## H-passivated Si(100)-(2×1), each dimer atom bonded to one H, reaction Si-H* + Mn(EtCp)2 → Si-Mn(EtCp)* + EtCpH (ligand exchange on a hydrogen-ended surface), slab model with a 1.18 nm² lateral cell
HSE06-D3(BJ)//r2SCAN+rVV10 results
remark: not checked against measurements; a higher saddle may lie on the way; a spin crossing wasn't calculated; its electronic state is in doubt; the gas's spin state is unsure; the path was followed in a higher electronic state; the saddle covers only a later part of the step
transition state energy with respect to the isolated reactants: 0.91 eV

## Ag (space group Fm-3m), Os on Ag's site at the 1/2⟨110⟩ edge dislocation, Burgers vector 1/2⟨110⟩, line along ⟨112⟩, glide plane (111), one defect per 9.9 Å of line
DFT-PBEsol results
remark: the same calculation in r2SCAN missed its lab check
defect–dislocation interaction energy, with attraction counted as positive: 0.03 eV

## 4H-SiC (space group #186), Si-F pair (Si$_\text{C}$–F$_\text{i}$), at a hexagonal (h) C lattice site, total spin moment 1 μB in the 0 charge state and 0 μB in the -1 charge state
DD-r2SCAN results
remark: one charge is never the lowest (negative U); such values missed their lab check
FWHM at 0 K of the luminescence from electron capture by a centre of charge 0: 0.46 eV
free-to-bound emission linewidth at 0 K (hole capture in charge state -1): 0.38 eV

## dehydroxylated α-quartz SiO$_2$(0001) with siloxane bridges, etch step (*O)3SiF + H2O(g) → (*O)2SiF(OH) + *OH (H2O breaking the Si-O back bond; once the site has reacted with 1 HF), simulation box with 1.44 nm² in-plane area
r2SCAN+rVV10 results
newly formed Si–O bond distance in the product state: 1.62 angstrom
newly formed O–H bond distance in the product state: 0.97 angstrom

## sinoite (Si$_2$N$_2$O), Mn substituting for Si (MnSi), charge +1, spin 1, about C1 symmetry, nucleus: O with 1 Si at 1.66 Å and 1 Mn at 1.68 Å, 1.68 Å from the atom with the most spin
r2SCAN on HSE06 geometries results
remark: in a test radical the isotropic part was over 25% off the all-electron value
¹⁷O isotropic hyperfine coupling constant: -4.01 MHz
electron–nuclear dipolar coupling constant T for ¹⁷O (A∥ = A$_{iso}$ + 2T): 3.55 MHz

## gaseous InClBr2, name: dibromochloroindium
binary-encounter-Bethe (BEB) theory on Hartree-Fock orbitals with an ωB97M-V threshold results
remark: this method missed its lab check
peak total electron-impact ionisation cross-section: 13.9 Å²

## interstitial O at the interface between SiO$_2$ and Si$_{0.5}$Ge$_{0.5}$(001) strained to the Si lattice, 1.0 Å into the Si0.5Ge0.5 from interface 2, bonded to 2 Si at charge 0
DFT (r2SCAN) results
remark: one site in one model; shallow levels aren't counted
thermodynamically stable charge state for all Fermi levels in the Si$_{0.5}$Ge$_{0.5}$ gap: 0.00 e

## GaAlAs$_2$:Cd (P-4m2, [Cd] = 3.4×10²⁰ cm⁻³, 3.12% of Al sites), non-SOC calculation, ordered alloy host at its undoped r2SCAN lattice constants, periodic neutral impurity array
TASK on r2SCAN geometries results
remark: not checked against measurements
shift of the lowest VBM sublevel (doped − undoped): -0.298 eV
spectral weight of the lowest sublevel of the split valence band edge: 17 %
E$_v$(doped) − E$_v$(undoped) for the second-lowest sublevel of the split edge: 0.109 eV
weight of the second-lowest split VBM level in the spectral function: 82 %

## wurtzite GaN (space group #186), Ca-vacancy pair (CaGa–VGa), total spin moment of 2 μB in the +2 charge state and 1 μB in the +1 charge state
DD-r2SCAN results
remark: the same atoms are lower as another defect
generalised configuration coordinate offset ΔQ between the +2 and +1 charge states: 2.20 amu^½ Å
max. atomic displacement, +2/+1: 0.21 angstrom

## cubic C (space group #227), Cu interstitial (Cu$_\text{i}$), q = -2, S = 1/2, n$_{def}$ = 1 × 10²⁰ cm⁻³, no scattering by free electrons or holes
PBEsol (partly with r2SCAN force constants) + T-matrix and Boltzmann transport results
remark: the same calculation in r2SCAN missed its lab check on dopants that give free carriers; leaves out scattering by the defect's spin or reorientation; from a small supercell, whose images affect the defect strongly
drop in κ$_{lat}$ at T = 300 K: 86 %
excess thermal resistivity at 300 K: 2.7 m K/kW

## additional S atom in a-Ru$_{50}$Ta$_{50}$, lowest-energy site, averaged over cells
DFT (r2SCAN) results
remark: a learned potential made the glass
first-neighbour distance of S: 2.32 angstrom
coordination number of S: 7.7

## cubic Cu (space group #225), Ir_Cu + O_i defect complex, supercell with 108 lattice sites
RPBE on rescaled r2SCAN geometries results
remark: not checked against measurements
E$_b$ of the most stable configuration found (E$_b$ > 0 for attraction): 0.002 eV

## F-substituted m-WO$_3$(001), initially bare, with 0.9 O per nm² removed and 2 F added for each, removal of one surface atom as WO2F2(g), periodic surface cell, 1.08 nm² in area
RPBE//r2SCAN+rVV10 results
remark: not checked against measurements; an upper bound
ΔE$_{rem}$ (minimum over sites found, any ligands supplied by the surface): 1.92 eV

## Ir(cyclo[C(CH$_2$)CHCHCHCH])(1,3-cyclohexadiene) adsorbed on Ir(100), chd: 1,3-cyclohexadiene
r2SCAN+rVV10//rev-vdW-DF2 results
remark: the same calculation in rev-vdW-DF2 missed its lab check; an adsorbate's ring lies on the surface, and has nearly left its metal
formation energy E$_f$ with respect to solid iridium and gaseous CH$_4$ and H$_2$: 9.14 eV

## Ru(0001) (clean), band of the C-C stretch of CH bonded to two C and Ru (the highest in wavenumber of 5 such; 2 modes per cell) at the reacting site after the step RuCp2 → Ru(C5H5)* + C5H5*, computational cell 1.0 nm² in area
rev-vdW-DF2 results
remark: such values missed their lab check in r2SCAN+rVV10; the product may have lower forms
intensity-weighted average harmonic wavenumber: 1338 cm⁻¹

## monoclinic HfO2 (space group P21/c), Sn on Hf's site next to interstitial O, charge +1, spin 1/2, about C1 symmetry, nucleus: O with 1 O at 1.37 Å, 2 Hf at 2.16 to 2.26 Å and 1 Sn at 2.40 Å, 1.37 Å from the atom with the most spin
hybrid DFT (HSE06) results
¹⁷O isotropic hyperfine coupling constant: -18.6 MHz
electron–nuclear dipolar coupling constant T for ¹⁷O (A∥ = A$_{iso}$ + 2T): -31.3 MHz
¹⁷O quadrupole coupling constant: -15.5 MHz
quadrupole asymmetry parameter: 0.25
Voronoi atomic spin population ρ: 0.153 electrons
l = 0 projected spin population in the atom's PAW sphere: 0.003 electrons

## SnF$_4$(001) facet, ligand transfer F* + HCl → Cl* + HF, which hands Cl to a top Sn atom (originally bonded to 6 F), periodic surface cell, 1.65 nm² in area
r2SCAN+rVV10 results
d(Cl–Sn) of the new bond in the product: 2.27 angstrom

## ZrO$_2$ (polar orthorhombic Pca2₁) doped with In on 6.25% of the cation sublattice and charge-balanced by vacancies on 1.56% of O sites, on a (111) polar-phase template at -2% epitaxial strain, in its own energetically favored orientation, one Zr$_{30}$In$_2$O$_{63}$ quasirandom configuration
r2SCAN+rVV10 results
ECN of In: 6.3
mean bond length at In sites: 2.175 angstrom
ECN of Zr: 6.7
mean bond length at Zr sites: 2.131 angstrom
ECN of O: 3.4
mean bond length at O sites: 2.132 angstrom

## elementary step CH$_2$OH* + * → HCHO* + H* on NiAl(100) with Al termination
harmonic transition-state theory on rev-vdW-DF2 results
remark: this method missed its lab check on barriers
log10(k$_f$/s⁻¹) at 200 °C: 9.7
log10(k$_f$/s⁻¹) at 300 °C: 10.2
log10(k$_f$/s⁻¹) at 400 °C: 10.6
log10 of the reverse rate coefficient in s⁻¹ per surface site at 300 °C, for unit coverages of the reacting species: 1.2

## amorphous In-Ga-Zn oxide (In:Ga:Zn = 3:1:1), Ga atom (bonded to 4 O; 2.57 Å from the defect) at interstitial H (charge -1; as a hydroxyl; nearest metals Ga at 2.6 Å, Ga at 2.7 Å, In at 2.7 Å, In at 2.8 Å and In at 3.2 Å)
DFT (r2SCAN) results
remark: not checked against measurements; a learned potential made the glass; metals trap two of the electrons, and in HSE06 such forms are almost never as stable as charge +1; without the cell's charged background, about 0.2 eV higher per unit of positive charge; with the core hole its sign may differ
Ga 1s XPS binding energy shift (initial-state approximation) referenced to the mean of all Ga sites in the defect-free film: -0.10 eV
change in the atom's initial-state Ga 1s binding energy on introducing the defect: -0.07 eV

## aqueous MoO$_2$(OH)-OMoO$_2$OH + H$_3$PO$_4$ reaction (Mo–O cleavage, MoO$_3$ cluster model), 4 additional explicit water molecules, 1 M etchant, pathway in which the metal first binds the incoming group
r2SCAN-D4/SMD//B3LYP-D4 results
remark: this method missed its lab check; includes the metal's uptake of water; the metal may hold too few waters; forms with a further bridge, which can be much lower, were left out
relative free energy of the product complex (PC) at 25 °C, with the sum of the isolated reactants set to zero: -12.1 kJ/mol

## La on Ti's site in a stack of monoclinic HfO2(010) between TiN(001) electrodes with 7.5 more O per nm², in the electrode's outer plane at interface 1, at a site bonded to 5 N + 1 O, 9.4×10¹³ per cm²
hybrid DFT (HSE06) results
remark: one site in one model
Bader charge on La: 2.01 e

## amorphous In-Zn mixed oxide with a molar In-to-Zn ratio of 5:1, O atom (bonded to 3 In and 1 Zn; 3.01 Å from the defect) at an O vacancy holding one H (charge -1; as H on metal; the missing O was bonded to 4 In; nearest metals In at 1.7 Å, In at 2.4 Å, In at 2.4 Å, In at 2.8 Å and Zn at 3.4 Å)
DFT (r2SCAN) results
remark: not checked against measurements; a learned potential made the glass; metals trap two of the electrons, and in HSE06 such forms are almost never as stable as charge +1; without the cell's charged background, about 0.2 eV higher per unit of positive charge; with the core hole its sign may differ
O 1s XPS binding energy shift (initial-state approximation) referenced to the mean of all O sites in the defect-free film: 0.10 eV
change in the atom's initial-state O 1s binding energy on introducing the defect: 0.14 eV

## Ga vacancy near the interface of SiO$_2$ on the polar faces of Al$_{0.25}$Ga$_{0.75}$N, Al$_{0.25}$Ga$_{0.75}$N (000$\bar{1}$) N-face against SiO$_2$, interface 2, 1.2 Å into Al$_{0.25}$Ga$_{0.75}$N, site bonded to 4 N
hybrid DFT (HSE06) results
remark: one site in one model; the defect moves or rebonds away from this site; includes a wider rearrangement of the stack; not converged with the cell's size; this method missed its lab check; includes rebonding
ε$_{vert}$(+3→+2) − E$_{VBM}$(Al$_{0.25}$Ga$_{0.75}$N): 2.57 eV
reorganisation energy released in charge state +2 after vertical charge transition from +3: 1.54 eV
mass-weighted structural difference between the equilibrium geometries in charge states +3 and +2: 6.8 amu^½ Å